Computed values

ordered Sn0.375Si0.625 (I-42m), neutral Si vacancy (next to 4 Si), 40-atom cell
functional: r2SCAN
calculated HOMO-LUMO energy gap ΔEHL: 0.000 eV

GaAlB2As4 (Amm2), Si incorporated on the Al sublattice, 1 in 4
functional: HSE06
calculated HOMO-LUMO energy gap ΔEHL: 0.000 eV

Sn3Ge2Se10 (P-1), neutral Se vacancy (site 4 of 5), 30-atom cell
functional: SG4
calculated HOMO-LUMO energy gap ΔEHL: 0.000 eV

Rb4IrO4 (I4/m), neutral O vacancy, 36-atom cell
functional: LDA
remark: not the ground state
calculated HOMO-LUMO energy gap ΔEHL: 0.000 eV

1T-PtS2, Be incorporated on the Pt sublattice, 1 in 9
functional: GFN1-xTB (tight binding)
remark: doubtful: it relaxed to a cell whose proportions differ from the given one's by over 8%
calculated HOMO-LUMO energy gap ΔEHL: 0.000 eV

Ga7AlP4As4 (R3m), neutral As vacancy (site 1 of 4), 48-atom cell
functional: r2SCANh
calculated HOMO-LUMO energy gap ΔEHL: 0.000 eV

TiSn2S2Se4 (P-3m1), Sc incorporated on the Ti sublattice, 1 in 4
functional: LDA
calculated HOMO-LUMO energy gap ΔEHL: 0.000 eV

Hg7ZnSe3Te5 (Cm), neutral Hg vacancy (site 4 of 7), 48-atom cell
functional: BEEF-vdW
calculated HOMO-LUMO energy gap ΔEHL: 0.000 eV